Relaxed structures from a DFT study of AlCl3 adsorbed on Al-terminated RuAl(100) precovered with 2.5 Me-amd per nm²

They can include metastable forms and reference structures, such as a clean host or a free molecule. Learned potentials proposed many of the starting structures, and made any amorphous part.

A slab (Al73C16Cl3H36N8Ru54), relaxed in rev-vdW-DF2 with the first 72 atoms held:
190
Lattice="12.6974 0 0 0 12.6974 0 0 0 27.5" pbc="T T F"
Al 0 0 6
Al 4.233 0 6
Al 8.465 0 6
Al 2.116 2.116 6
Al 6.349 2.116 6
Al 10.581 2.116 6
Al 0 4.233 6
Al 4.233 4.233 6
Al 8.465 4.233 6
Al 2.116 6.349 6
Al 6.349 6.349 6
Al 10.581 6.349 6
Al 0 8.465 6
Al 4.233 8.465 6
Al 8.465 8.465 6
Al 2.116 10.581 6
Al 6.349 10.581 6
Al 10.581 10.581 6
Ru 2.116 0 7.496
Ru 6.349 0 7.496
Ru 10.581 0 7.496
Ru 0 2.116 7.496
Ru 4.233 2.116 7.496
Ru 8.465 2.116 7.496
Ru 2.116 4.233 7.496
Ru 6.349 4.233 7.496
Ru 10.581 4.233 7.496
Ru 0 6.349 7.496
Ru 4.233 6.349 7.496
Ru 8.465 6.349 7.496
Ru 2.116 8.465 7.496
Ru 6.349 8.465 7.496
Ru 10.581 8.465 7.496
Ru 0 10.581 7.496
Ru 4.233 10.581 7.496
Ru 8.465 10.581 7.496
Al 0 0 8.993
Al 4.233 0 8.993
Al 8.465 0 8.993
Al 2.116 2.116 8.993
Al 6.349 2.116 8.993
Al 10.581 2.116 8.993
Al 0 4.233 8.993
Al 4.233 4.233 8.993
Al 8.465 4.233 8.993
Al 2.116 6.349 8.993
Al 6.349 6.349 8.993
Al 10.581 6.349 8.993
Al 0 8.465 8.993
Al 4.233 8.465 8.993
Al 8.465 8.465 8.993
Al 2.116 10.581 8.993
Al 6.349 10.581 8.993
Al 10.581 10.581 8.993
Ru 2.116 0 10.489
Ru 6.349 0 10.489
Ru 10.581 0 10.489
Ru 0 2.116 10.489
Ru 4.233 2.116 10.489
Ru 8.465 2.116 10.489
Ru 2.116 4.233 10.489
Ru 6.349 4.233 10.489
Ru 10.581 4.233 10.489
Ru 0 6.349 10.489
Ru 4.233 6.349 10.489
Ru 8.465 6.349 10.489
Ru 2.116 8.465 10.489
Ru 6.349 8.465 10.489
Ru 10.581 8.465 10.489
Ru 0 10.581 10.489
Ru 4.233 10.581 10.489
Ru 8.465 10.581 10.489
Al 8.458 0.004 11.949
Al 2.123 2.121 11.946
Al 4.242 8.484 11.95
Al 2.114 10.58 11.94
Al 0.007 12.689 11.946
Al 4.241 0.019 11.964
Al 6.359 2.101 11.983
Al 10.568 2.12 11.951
Al 0.007 4.249 11.97
Al 4.227 4.249 11.979
Al 8.461 4.23 11.955
Al 2.104 6.337 11.953
Al 6.35 6.328 11.969
Al 10.58 6.373 12.004
Al 12.673 8.448 12.004
Al 8.484 8.465 11.974
Al 6.349 10.568 11.967
Al 10.577 10.56 11.983
Ru 2.15 -0.001 13.485
Ru 10.591 0.052 13.499
Ru 4.253 2.147 13.518
Ru 8.469 2.111 13.546
Ru 12.686 2.129 13.481
Ru 2.11 4.228 13.524
Ru 6.329 4.205 13.523
Ru 10.599 4.193 13.499
Ru 4.256 6.385 13.506
Ru 8.446 6.354 13.505
Ru 6.299 8.436 13.506
Ru 2.173 8.464 13.478
Ru 4.252 10.617 13.512
Ru 8.446 10.574 13.501
Ru 12.691 10.563 13.518
Ru 6.323 12.668 13.514
Ru 12.672 6.33 13.565
Ru 10.604 8.459 14.049
Al 0.037 0.011 14.723
Al 2.114 2.108 14.709
Al 8.452 4.232 14.719
Al 2.139 6.338 14.706
Al 2.141 10.585 14.709
Al 8.434 12.691 14.716
Al 8.304 8.463 14.768
Al 10.558 10.757 14.794
Al 4.258 0.064 14.935
Al 6.327 2.058 14.933
Al 4.244 4.288 14.911
Al 10.531 6.15 14.888
Al 6.313 6.289 14.945
Al 0.23 8.443 14.884
Al 4.257 8.53 14.943
Al 6.313 10.543 14.922
Al 10.62 2.149 14.95
Al 12.685 4.186 14.951
Al 10.707 8.436 16.509
N 4.309 0.381 16.889
N 6.189 1.782 16.888
N 10.964 2.178 16.887
N 12.467 3.991 16.908
N 4.366 4.512 16.856
N 6.114 6.074 16.899
N 4.377 8.821 16.887
N 6.141 10.364 16.865
H 10.057 0.292 16.962
H 8.117 2.579 17.012
H 2.533 3.528 16.987
H 7.959 11.37 17.026
H 2.677 11.774 17.034
H 1.196 5.508 17.116
H 3.023 7.242 17.095
H 7.402 7.712 17.129
Cl 0.196 8.5 17.3
Cl 10.215 6.35 17.358
C 5.221 1.122 17.542
C 11.701 3.094 17.545
C 5.266 5.245 17.526
C 5.206 9.666 17.521
C 3.389 3.765 17.637
C 10.495 1.022 17.659
C 7.258 2.394 17.676
C 0.458 4.98 17.739
C 6.945 6.924 17.748
C 3.476 8.028 17.718
C 7.083 11.151 17.654
C 3.219 12.492 17.668
H 2.475 0.553 17.986
H 3.783 2.814 18.014
Cl 9.96 9.796 18.045
H 6.659 12.112 17.971
H 6.967 3.365 18.112
H 12.471 5.741 18.136
H 2.652 8.622 18.143
H 11.32 0.503 18.177
H 7.769 6.376 18.229
H 9.722 1.271 18.403
H 7.611 1.738 18.488
H 3.004 4.345 18.487
H 6.358 7.43 18.529
H 4.003 7.527 18.545
H 7.462 10.607 18.529
H 0.995 4.519 18.579
H 3.563 11.949 18.56
C 5.331 5.136 19.04
C 5.081 9.831 19.024
C 5.16 1.204 19.061
C 11.679 3.116 19.058
H 5.412 10.824 19.343
H 4.127 1.196 19.426
H 5.644 2.112 19.435
H 11.572 4.147 19.418
H 4.98 4.16 19.386
H 6.355 5.281 19.404
H 4.046 9.691 19.356
H 5.674 0.349 19.53
H 10.857 2.524 19.468
H 12.62 2.719 19.475
H 4.702 5.897 19.531
H 5.703 9.098 19.563

A slab (Al73C16Cl3H36N8Ru54), relaxed in rev-vdW-DF2 with the first 72 atoms held:
190
Lattice="12.6974 0 0 0 12.6974 0 0 0 27.5" pbc="T T F"
Al 0 0 6
Al 4.233 0 6
Al 8.465 0 6
Al 2.116 2.116 6
Al 6.349 2.116 6
Al 10.581 2.116 6
Al 0 4.233 6
Al 4.233 4.233 6
Al 8.465 4.233 6
Al 2.116 6.349 6
Al 6.349 6.349 6
Al 10.581 6.349 6
Al 0 8.465 6
Al 4.233 8.465 6
Al 8.465 8.465 6
Al 2.116 10.581 6
Al 6.349 10.581 6
Al 10.581 10.581 6
Ru 2.116 0 7.496
Ru 6.349 0 7.496
Ru 10.581 0 7.496
Ru 0 2.116 7.496
Ru 4.233 2.116 7.496
Ru 8.465 2.116 7.496
Ru 2.116 4.233 7.496
Ru 6.349 4.233 7.496
Ru 10.581 4.233 7.496
Ru 0 6.349 7.496
Ru 4.233 6.349 7.496
Ru 8.465 6.349 7.496
Ru 2.116 8.465 7.496
Ru 6.349 8.465 7.496
Ru 10.581 8.465 7.496
Ru 0 10.581 7.496
Ru 4.233 10.581 7.496
Ru 8.465 10.581 7.496
Al 0 0 8.993
Al 4.233 0 8.993
Al 8.465 0 8.993
Al 2.116 2.116 8.993
Al 6.349 2.116 8.993
Al 10.581 2.116 8.993
Al 0 4.233 8.993
Al 4.233 4.233 8.993
Al 8.465 4.233 8.993
Al 2.116 6.349 8.993
Al 6.349 6.349 8.993
Al 10.581 6.349 8.993
Al 0 8.465 8.993
Al 4.233 8.465 8.993
Al 8.465 8.465 8.993
Al 2.116 10.581 8.993
Al 6.349 10.581 8.993
Al 10.581 10.581 8.993
Ru 2.116 0 10.489
Ru 6.349 0 10.489
Ru 10.581 0 10.489
Ru 0 2.116 10.489
Ru 4.233 2.116 10.489
Ru 8.465 2.116 10.489
Ru 2.116 4.233 10.489
Ru 6.349 4.233 10.489
Ru 10.581 4.233 10.489
Ru 0 6.349 10.489
Ru 4.233 6.349 10.489
Ru 8.465 6.349 10.489
Ru 2.116 8.465 10.489
Ru 6.349 8.465 10.489
Ru 10.581 8.465 10.489
Ru 0 10.581 10.489
Ru 4.233 10.581 10.489
Ru 8.465 10.581 10.489
Al 4.22 4.229 11.946
Al 8.464 4.238 11.94
Al 6.356 6.35 11.948
Al 4.232 8.473 11.949
Al 2.12 10.589 11.949
Al 12.681 0 11.965
Al 2.138 2.126 11.979
Al 6.369 2.106 11.963
Al 10.601 2.104 11.951
Al 0.008 4.238 11.95
Al 2.104 6.336 11.968
Al 10.591 6.371 12.001
Al 8.483 8.476 12.004
Al 12.67 8.462 11.984
Al 6.351 10.588 11.955
Al 10.575 10.563 11.978
Al 4.217 12.687 11.981
Al 8.445 12.692 11.974
Ru 2.088 0.021 13.512
Ru 6.323 0.03 13.522
Ru 10.547 0.046 13.514
Ru 0.039 2.09 13.508
Ru 4.27 2.1 13.512
Ru 8.504 2.093 13.515
Ru 2.118 4.239 13.538
Ru 6.349 4.204 13.469
Ru 10.579 4.172 13.478
Ru 0.009 6.355 13.544
Ru 4.213 6.361 13.496
Ru 8.483 6.372 13.524
Ru 2.153 8.448 13.48
Ru 6.292 8.461 13.511
Ru 4.227 10.572 13.539
Ru 8.467 10.598 13.527
Ru 12.683 10.601 13.493
Ru 10.556 8.44 14.069
Al 0 4.198 14.709
Al 4.239 4.233 14.711
Al 8.452 4.219 14.701
Al 6.339 6.314 14.717
Al 2.108 10.589 14.714
Al 6.343 10.617 14.719
Al 0.163 8.498 14.785
Al 10.582 10.742 14.784
Al 4.178 0.02 14.915
Al 12.667 0.029 14.921
Al 2.19 2.099 14.926
Al 6.405 2.108 14.921
Al 10.654 2.085 14.947
Al 10.59 6.113 14.885
Al 8.244 8.498 14.899
Al 8.397 0.042 14.96
Al 2.143 6.369 14.952
Al 4.195 8.423 14.956
Al 10.488 8.323 16.524
N 3.941 0.158 16.86
N 8.137 0.247 16.917
N 12.499 0.183 16.867
N 10.954 1.947 16.889
N 2.543 2.028 16.874
N 6.694 2.098 16.864
H 5.901 4.027 16.922
N 2.196 6.703 16.902
N 4.071 8.107 16.895
H 4.639 10.912 16.948
H 0.377 5.687 16.99
H 0.852 11.082 17.032
H 9.401 3.334 17.098
H 1.154 3.566 17.058
H 5.888 9.119 17.052
H 9.637 11.501 17.149
Cl 10.458 6.132 17.306
Cl 8.377 8.635 17.361
C 3.312 1.14 17.517
C 11.795 1.114 17.524
C 7.374 1.156 17.54
C 3.113 7.43 17.55
C 6.138 3.215 17.627
C 4.497 11.754 17.635
C 10.181 2.866 17.719
C 1.946 3.098 17.659
C 1.055 6.208 17.677
C 5.204 8.557 17.698
C 0.616 11.958 17.655
C 8.889 12.022 17.765
H 2.676 3.895 17.898
H 1.569 12.41 17.964
H 10.793 3.682 18.136
H 0.477 7.027 18.129
H 5.782 7.709 18.105
Cl 11.679 9.207 18.128
H 5.478 11.986 18.087
H 5.207 2.96 18.16
H 8.257 11.242 18.22
H 6.858 3.627 18.356
H 3.813 11.407 18.431
H 1.343 5.499 18.469
H 4.92 9.21 18.54
H 0.087 11.573 18.536
H 9.677 2.355 18.552
H 1.486 2.749 18.597
H 9.44 12.54 18.566
C 3.458 1.237 19.026
C 11.951 1.236 19.027
C 7.27 1.108 19.053
C 3.106 7.503 19.061
H 7.208 0.069 19.404
H 4.349 0.708 19.376
H 0.238 0.89 19.356
H 6.39 1.648 19.415
H 3.527 2.281 19.354
H 11.825 2.273 19.36
H 3.107 8.552 19.395
H 2.59 0.796 19.544
H 8.151 1.553 19.543
H 2.242 7.01 19.508
H 4.018 7.038 19.469
H 11.201 0.625 19.557

A slab (Al73C16Cl3H36N8Ru54), relaxed in rev-vdW-DF2 with the first 72 atoms held:
190
Lattice="12.6974 0 0 0 12.6974 0 0 0 27.5" pbc="T T F"
Al 0 0 6
Al 4.233 0 6
Al 8.465 0 6
Al 2.116 2.116 6
Al 6.349 2.116 6
Al 10.581 2.116 6
Al 0 4.233 6
Al 4.233 4.233 6
Al 8.465 4.233 6
Al 2.116 6.349 6
Al 6.349 6.349 6
Al 10.581 6.349 6
Al 0 8.465 6
Al 4.233 8.465 6
Al 8.465 8.465 6
Al 2.116 10.581 6
Al 6.349 10.581 6
Al 10.581 10.581 6
Ru 2.116 0 7.496
Ru 6.349 0 7.496
Ru 10.581 0 7.496
Ru 0 2.116 7.496
Ru 4.233 2.116 7.496
Ru 8.465 2.116 7.496
Ru 2.116 4.233 7.496
Ru 6.349 4.233 7.496
Ru 10.581 4.233 7.496
Ru 0 6.349 7.496
Ru 4.233 6.349 7.496
Ru 8.465 6.349 7.496
Ru 2.116 8.465 7.496
Ru 6.349 8.465 7.496
Ru 10.581 8.465 7.496
Ru 0 10.581 7.496
Ru 4.233 10.581 7.496
Ru 8.465 10.581 7.496
Al 0 0 8.993
Al 4.233 0 8.993
Al 8.465 0 8.993
Al 2.116 2.116 8.993
Al 6.349 2.116 8.993
Al 10.581 2.116 8.993
Al 0 4.233 8.993
Al 4.233 4.233 8.993
Al 8.465 4.233 8.993
Al 2.116 6.349 8.993
Al 6.349 6.349 8.993
Al 10.581 6.349 8.993
Al 0 8.465 8.993
Al 4.233 8.465 8.993
Al 8.465 8.465 8.993
Al 2.116 10.581 8.993
Al 6.349 10.581 8.993
Al 10.581 10.581 8.993
Ru 2.116 0 10.489
Ru 6.349 0 10.489
Ru 10.581 0 10.489
Ru 0 2.116 10.489
Ru 4.233 2.116 10.489
Ru 8.465 2.116 10.489
Ru 2.116 4.233 10.489
Ru 6.349 4.233 10.489
Ru 10.581 4.233 10.489
Ru 0 6.349 10.489
Ru 4.233 6.349 10.489
Ru 8.465 6.349 10.489
Ru 2.116 8.465 10.489
Ru 6.349 8.465 10.489
Ru 10.581 8.465 10.489
Ru 0 10.581 10.489
Ru 4.233 10.581 10.489
Ru 8.465 10.581 10.489
Al 2.121 2.121 11.944
Al 2.108 6.338 11.943
Al 4.251 8.485 11.949
Al 2.112 10.582 11.94
Al 0.002 12.691 11.95
Al 4.242 0.015 11.962
Al 8.463 0.001 11.954
Al 6.359 2.1 11.981
Al 10.57 2.112 11.952
Al 0.004 4.246 11.962
Al 4.227 4.247 11.978
Al 8.454 4.234 11.955
Al 6.351 6.327 11.97
Al 10.574 6.376 11.99
Al 8.483 8.467 11.982
Al 12.673 8.459 12.001
Al 6.356 10.562 11.975
Al 10.575 10.561 12.002
Ru 2.149 0.001 13.477
Ru 10.591 0.048 13.516
Ru 4.25 2.139 13.512
Ru 8.469 2.122 13.544
Ru 12.683 2.138 13.492
Ru 2.099 4.23 13.514
Ru 6.325 4.197 13.527
Ru 10.593 4.192 13.48
Ru 12.685 6.346 13.537
Ru 4.254 6.383 13.499
Ru 8.435 6.356 13.517
Ru 6.305 8.428 13.519
Ru 2.183 8.466 13.467
Ru 4.257 10.611 13.517
Ru 8.463 10.572 13.521
Ru 12.678 10.569 13.526
Ru 6.326 12.664 13.508
Ru 10.613 8.478 14.094
Al 0.041 0.016 14.726
Al 8.434 0.006 14.711
Al 2.115 2.108 14.705
Al 8.454 4.239 14.733
Al 2.146 6.341 14.698
Al 2.135 10.59 14.699
Al 10.547 6.172 14.799
Al 8.308 8.465 14.794
Al 4.257 0.051 14.926
Al 6.321 2.05 14.932
Al 12.678 4.21 14.933
Al 4.217 4.272 14.895
Al 0.252 8.46 14.878
Al 6.322 10.54 14.929
Al 10.56 10.791 14.91
Al 10.619 2.155 14.954
Al 6.281 6.265 14.954
Al 4.26 8.529 14.95
Al 10.785 8.532 16.548
N 4.254 4.467 16.838
N 4.331 0.316 16.88
N 6.181 1.757 16.885
N 10.903 2.317 16.896
H 2.369 3.579 16.943
N 12.392 4.132 16.882
N 6.044 5.97 16.899
N 4.416 8.786 16.898
N 6.192 10.317 16.876
H 9.873 0.508 17.03
H 8.084 2.607 17.011
H 1.06 5.709 17.047
H 7.959 11.412 16.983
H 2.796 11.598 17.039
H 3.044 7.221 17.102
H 7.469 7.48 17.134
Cl 0.323 8.582 17.268
Cl 10.5 10.636 17.398
C 5.228 1.071 17.535
C 11.61 3.264 17.537
C 5.177 5.159 17.52
C 5.278 9.593 17.536
C 3.248 3.728 17.59
C 10.408 1.197 17.696
C 7.232 2.396 17.675
C 0.325 5.187 17.677
C 6.991 6.692 17.735
C 3.533 7.978 17.734
C 7.191 11.03 17.668
C 3.289 12.357 17.666
H 3.599 2.731 17.897
H 2.498 0.364 17.99
H 12.298 5.94 18.017
H 6.915 3.356 18.115
H 7.803 6.047 18.106
H 11.232 0.623 18.155
Cl 10.101 7.263 18.2
H 2.736 8.571 18.208
H 6.777 11.896 18.208
H 7.71 10.374 18.386
H 9.707 1.491 18.491
H 7.604 1.745 18.482
H 2.902 4.27 18.482
H 4.083 7.443 18.521
H 0.858 4.793 18.556
H 6.517 7.186 18.597
H 3.678 11.841 18.556
C 11.534 3.375 19.044
C 5.238 5.017 19.032
C 5.217 9.685 19.048
C 5.148 1.146 19.052
H 11.372 4.422 19.335
H 4.106 1.215 19.388
H 5.689 2.009 19.447
H 4.877 4.035 19.351
H 6.259 5.145 19.408
H 4.19 9.578 19.414
H 5.613 10.639 19.408
H 5.573 0.246 19.524
H 10.727 2.774 19.47
H 12.478 3.048 19.512
H 4.609 5.77 19.535
H 5.819 8.892 19.522

A slab (Al73C16Cl3H36N8Ru54), relaxed in rev-vdW-DF2 with the first 72 atoms held:
190
Lattice="12.6974 0 0 0 12.6974 0 0 0 27.5" pbc="T T F"
Al 0 0 6
Al 4.233 0 6
Al 8.465 0 6
Al 2.116 2.116 6
Al 6.349 2.116 6
Al 10.581 2.116 6
Al 0 4.233 6
Al 4.233 4.233 6
Al 8.465 4.233 6
Al 2.116 6.349 6
Al 6.349 6.349 6
Al 10.581 6.349 6
Al 0 8.465 6
Al 4.233 8.465 6
Al 8.465 8.465 6
Al 2.116 10.581 6
Al 6.349 10.581 6
Al 10.581 10.581 6
Ru 2.116 0 7.496
Ru 6.349 0 7.496
Ru 10.581 0 7.496
Ru 0 2.116 7.496
Ru 4.233 2.116 7.496
Ru 8.465 2.116 7.496
Ru 2.116 4.233 7.496
Ru 6.349 4.233 7.496
Ru 10.581 4.233 7.496
Ru 0 6.349 7.496
Ru 4.233 6.349 7.496
Ru 8.465 6.349 7.496
Ru 2.116 8.465 7.496
Ru 6.349 8.465 7.496
Ru 10.581 8.465 7.496
Ru 0 10.581 7.496
Ru 4.233 10.581 7.496
Ru 8.465 10.581 7.496
Al 0 0 8.993
Al 4.233 0 8.993
Al 8.465 0 8.993
Al 2.116 2.116 8.993
Al 6.349 2.116 8.993
Al 10.581 2.116 8.993
Al 0 4.233 8.993
Al 4.233 4.233 8.993
Al 8.465 4.233 8.993
Al 2.116 6.349 8.993
Al 6.349 6.349 8.993
Al 10.581 6.349 8.993
Al 0 8.465 8.993
Al 4.233 8.465 8.993
Al 8.465 8.465 8.993
Al 2.116 10.581 8.993
Al 6.349 10.581 8.993
Al 10.581 10.581 8.993
Ru 2.116 0 10.489
Ru 6.349 0 10.489
Ru 10.581 0 10.489
Ru 0 2.116 10.489
Ru 4.233 2.116 10.489
Ru 8.465 2.116 10.489
Ru 2.116 4.233 10.489
Ru 6.349 4.233 10.489
Ru 10.581 4.233 10.489
Ru 0 6.349 10.489
Ru 4.233 6.349 10.489
Ru 8.465 6.349 10.489
Ru 2.116 8.465 10.489
Ru 6.349 8.465 10.489
Ru 10.581 8.465 10.489
Ru 0 10.581 10.489
Ru 4.233 10.581 10.489
Ru 8.465 10.581 10.489
Al 4.22 4.229 11.946
Al 8.464 4.238 11.94
Al 6.356 6.35 11.948
Al 4.232 8.473 11.949
Al 2.12 10.589 11.949
Al 12.681 0 11.965
Al 2.138 2.126 11.979
Al 6.369 2.106 11.963
Al 10.601 2.104 11.951
Al 0.008 4.238 11.95
Al 2.104 6.337 11.968
Al 10.591 6.372 12.001
Al 8.483 8.476 12.003
Al 12.67 8.463 11.984
Al 6.351 10.588 11.955
Al 10.575 10.563 11.978
Al 4.217 12.687 11.981
Al 8.445 12.692 11.974
Ru 2.088 0.021 13.513
Ru 6.323 0.03 13.522
Ru 10.548 0.046 13.514
Ru 0.039 2.091 13.507
Ru 4.27 2.1 13.512
Ru 8.504 2.094 13.515
Ru 2.118 4.24 13.537
Ru 6.349 4.204 13.469
Ru 10.579 4.172 13.478
Ru 0.009 6.356 13.545
Ru 4.213 6.361 13.496
Ru 8.483 6.372 13.524
Ru 2.153 8.448 13.48
Ru 6.292 8.461 13.511
Ru 4.227 10.573 13.539
Ru 8.467 10.598 13.527
Ru 12.683 10.601 13.493
Ru 10.556 8.44 14.069
Al 0 4.198 14.709
Al 4.239 4.234 14.711
Al 8.452 4.219 14.701
Al 6.34 6.314 14.717
Al 2.108 10.589 14.714
Al 6.343 10.618 14.719
Al 0.163 8.499 14.785
Al 10.583 10.742 14.784
Al 4.178 0.021 14.916
Al 12.667 0.03 14.921
Al 2.19 2.1 14.925
Al 6.405 2.108 14.921
Al 10.654 2.086 14.947
Al 10.59 6.114 14.885
Al 8.244 8.498 14.899
Al 8.397 0.042 14.96
Al 2.143 6.369 14.953
Al 4.196 8.424 14.955
Al 10.486 8.324 16.524
N 3.94 0.163 16.86
N 8.14 0.247 16.916
N 12.501 0.184 16.868
N 10.955 1.948 16.889
N 2.543 2.033 16.873
N 6.696 2.097 16.863
H 5.909 4.029 16.923
N 2.197 6.706 16.903
N 4.072 8.11 16.895
H 4.637 10.916 16.95
H 0.376 5.695 16.989
H 0.86 11.087 17.032
H 9.401 3.334 17.098
H 1.154 3.571 17.056
H 5.884 9.131 17.055
H 9.641 11.501 17.147
Cl 10.459 6.133 17.307
Cl 8.375 8.634 17.359
C 3.312 1.146 17.517
C 11.796 1.115 17.524
C 7.376 1.155 17.539
C 3.112 7.436 17.55
C 6.141 3.215 17.627
C 4.496 11.76 17.636
C 10.181 2.867 17.719
C 1.946 3.103 17.658
C 1.054 6.214 17.676
C 5.201 8.567 17.7
C 0.619 11.962 17.656
C 8.893 12.022 17.763
H 2.676 3.9 17.898
H 1.57 12.417 17.968
H 10.794 3.683 18.135
H 0.478 7.034 18.129
H 5.783 7.721 18.108
Cl 11.675 9.214 18.127
H 5.479 11.991 18.086
H 5.208 2.961 18.156
H 8.261 11.241 18.218
H 6.86 3.623 18.359
H 3.814 11.414 18.434
H 1.34 5.505 18.469
H 4.912 9.219 18.541
H 0.09 11.574 18.535
H 9.677 2.356 18.552
H 1.485 2.755 18.595
H 9.443 12.54 18.564
C 3.458 1.244 19.026
C 11.951 1.238 19.028
C 7.271 1.107 19.053
C 3.098 7.519 19.061
H 7.218 0.069 19.405
H 4.347 0.713 19.377
H 0.237 0.888 19.358
H 6.387 1.639 19.412
H 3.529 2.288 19.352
H 11.828 2.275 19.359
H 3.06 8.571 19.384
H 2.587 0.807 19.544
H 8.147 1.562 19.543
H 2.251 7 19.509
H 4.025 7.092 19.476
H 11.199 0.629 19.557

A slab (Al73C16Cl3H36N8Ru54), relaxed in rev-vdW-DF2 with the first 72 atoms held:
190
Lattice="12.6974 0 0 0 12.6974 0 0 0 27.5" pbc="T T F"
Al 0 0 6
Al 4.233 0 6
Al 8.465 0 6
Al 2.116 2.116 6
Al 6.349 2.116 6
Al 10.581 2.116 6
Al 0 4.233 6
Al 4.233 4.233 6
Al 8.465 4.233 6
Al 2.116 6.349 6
Al 6.349 6.349 6
Al 10.581 6.349 6
Al 0 8.465 6
Al 4.233 8.465 6
Al 8.465 8.465 6
Al 2.116 10.581 6
Al 6.349 10.581 6
Al 10.581 10.581 6
Ru 2.116 0 7.496
Ru 6.349 0 7.496
Ru 10.581 0 7.496
Ru 0 2.116 7.496
Ru 4.233 2.116 7.496
Ru 8.465 2.116 7.496
Ru 2.116 4.233 7.496
Ru 6.349 4.233 7.496
Ru 10.581 4.233 7.496
Ru 0 6.349 7.496
Ru 4.233 6.349 7.496
Ru 8.465 6.349 7.496
Ru 2.116 8.465 7.496
Ru 6.349 8.465 7.496
Ru 10.581 8.465 7.496
Ru 0 10.581 7.496
Ru 4.233 10.581 7.496
Ru 8.465 10.581 7.496
Al 0 0 8.993
Al 4.233 0 8.993
Al 8.465 0 8.993
Al 2.116 2.116 8.993
Al 6.349 2.116 8.993
Al 10.581 2.116 8.993
Al 0 4.233 8.993
Al 4.233 4.233 8.993
Al 8.465 4.233 8.993
Al 2.116 6.349 8.993
Al 6.349 6.349 8.993
Al 10.581 6.349 8.993
Al 0 8.465 8.993
Al 4.233 8.465 8.993
Al 8.465 8.465 8.993
Al 2.116 10.581 8.993
Al 6.349 10.581 8.993
Al 10.581 10.581 8.993
Ru 2.116 0 10.489
Ru 6.349 0 10.489
Ru 10.581 0 10.489
Ru 0 2.116 10.489
Ru 4.233 2.116 10.489
Ru 8.465 2.116 10.489
Ru 2.116 4.233 10.489
Ru 6.349 4.233 10.489
Ru 10.581 4.233 10.489
Ru 0 6.349 10.489
Ru 4.233 6.349 10.489
Ru 8.465 6.349 10.489
Ru 2.116 8.465 10.489
Ru 6.349 8.465 10.489
Ru 10.581 8.465 10.489
Ru 0 10.581 10.489
Ru 4.233 10.581 10.489
Ru 8.465 10.581 10.489
Al 2.116 2.116 11.946
Al 8.467 8.465 11.946
Al 8.463 0.011 11.961
Al 6.364 2.104 11.985
Al 10.564 2.128 11.985
Al 4.231 4.244 11.96
Al 8.466 4.221 11.96
Al 12.687 4.235 11.965
Al 6.352 6.336 11.959
Al 10.591 6.346 11.965
Al 2.114 6.359 11.958
Al 0.015 8.453 11.984
Al 4.217 8.478 11.982
Al 2.118 10.571 11.959
Al 6.34 10.585 11.965
Al 10.58 10.593 11.961
Al 0.002 12.684 11.96
Al 4.242 12.696 11.965
Ru 2.15 0.002 13.505
Ru 10.586 0.031 13.54
Ru 4.245 2.108 13.498
Ru 12.683 2.123 13.496
Ru 2.083 4.229 13.503
Ru 6.344 4.2 13.539
Ru 10.599 4.253 13.534
Ru 12.678 6.329 13.534
Ru 4.238 6.38 13.533
Ru 8.499 6.351 13.505
Ru 6.338 8.474 13.492
Ru 10.596 8.456 13.499
Ru 12.693 10.549 13.539
Ru 4.253 10.604 13.534
Ru 8.432 10.579 13.505
Ru 6.329 12.678 13.539
Ru 8.464 2.116 13.575
Ru 2.116 8.465 13.57
Al 0.026 0.001 14.739
Al 2.116 2.117 14.731
Al 4.206 4.232 14.738
Al 8.483 4.243 14.737
Al 2.099 6.339 14.733
Al 6.374 6.351 14.736
Al 8.466 8.465 14.731
Al 2.135 10.589 14.736
Al 10.556 10.579 14.739
Al 8.447 12.687 14.738
Al 4.267 0.033 14.948
Al 12.662 4.199 14.94
Al 10.618 6.38 14.948
Al 4.265 8.524 14.939
Al 6.314 10.549 14.946
Al 6.315 2.06 14.956
Al 10.611 2.175 14.952
Al 12.67 8.406 14.953
N 4.366 0.303 16.892
N 6.007 1.984 16.903
N 10.9 2.266 16.898
N 12.567 3.918 16.877
N 10.717 6.664 16.89
N 12.384 8.317 16.898
N 4.571 8.594 16.877
N 6.217 10.266 16.889
H 9.202 1.074 17.131
H 7.647 3.258 17.128
H 9.64 4.891 17.132
H 0.962 5.686 17.091
H 2.923 7.326 17.088
H 1.404 9.483 17.131
H 3.309 11.212 17.105
H 7.275 12.05 17.121
C 5.072 1.249 17.532
C 11.847 2.989 17.523
C 11.431 7.606 17.526
C 5.507 9.314 17.517
C 10.095 1.354 17.712
C 6.769 2.938 17.711
C 0.751 4.774 17.674
C 9.844 5.813 17.701
C 3.813 7.623 17.666
C 0.506 9.218 17.712
C 7.07 11.135 17.7
C 3.515 12.12 17.695
H 1.719 4.295 17.911
H 8.87 6.288 17.927
H 4.383 6.702 17.883
H 8.043 10.672 17.949
H 10.627 0.418 17.964
H 6.192 3.848 17.961
H 12.686 10.164 17.963
H 2.542 12.58 17.951
H 9.741 1.821 18.646
H 7.145 2.494 18.648
H 0.285 5.104 18.617
H 10.314 5.51 18.65
H 3.454 8.043 18.62
H 0.853 8.745 18.646
H 6.582 11.453 18.636
H 4.003 11.79 18.626
C 4.796 1.518 18.994
C 12.129 2.731 18.988
C 11.127 7.896 18.979
C 5.781 9.011 18.973
H 11.938 1.684 19.248
H 4.888 2.587 19.221
H 0.474 2.958 19.238
H 10.064 7.729 19.193
H 5.728 7.929 19.157
H 11.365 8.935 19.235
H 3.786 1.205 19.279
H 6.772 9.358 19.282
H 5.507 0.984 19.647
H 11.499 3.355 19.643
H 5.034 9.476 19.638
H 11.704 7.25 19.661
Cl 3.713 5.078 20.384
Al 2.118 6.448 20.797
Cl 2.687 8.376 21.519
Cl 0.365 5.579 21.66
